First-principles data

Crystal & Symmetry & Functional & Result \\
\hline
monoclinic SrAlCr2O8 & Cm & r²SCAN+U & worst-axis ρ0λ 371 ×10⁻¹⁶ Ω m²; spin polarization of the current 100 % \\
hexagonal Pd6Sn2Sb & P-62m & DFT (r2SCAN) & worst-axis ρ0λ 20.3 ×10⁻¹⁶ Ω m² \\
BaRhIn & Pnma & DFT (r2SCAN) & worst-axis ρ0λ 25.4 ×10⁻¹⁶ Ω m² \\
trigonal IrTeSe & P3m1 & r²SCAN+rVV10 & worst-axis ρ0λ 19.4 ×10⁻¹⁶ Ω m² \\
orthorhombic SrPt3Al5 & Cmcm & DFT (r2SCAN) & worst-axis ρ0λ 40.4 ×10⁻¹⁶ Ω m² \\
monoclinic Ta2Nb2In & C2/m & DFT (r2SCAN) & worst-axis ρ0λ 15.2 ×10⁻¹⁶ Ω m² \\
monoclinic La6As2PTe3 & C2/m & r²SCAN+rVV10 & worst-axis ρ0λ 36.8 ×10⁻¹⁶ Ω m² \\
Ca3AgP & Pnma & r²SCAN+rVV10 & worst-axis ρ0λ 41.9 ×10⁻¹⁶ Ω m² \\